Calculations on Ru(tmm)(CO)3 adsorbed on Ru(0001) precovered with 7.5 CO per nm² (1.59 nm² cell, tmm: trimethylenemethane) with r2SCAN+rVV10//rev-vdW-DF2 (remark: the same calculation in rev-vdW-DF2 missed its lab check on clean surfaces; an adsorbed state may be short-lived) yield a change in adsorption energy from the clean surface (positive if weaker) of 0.79 eV.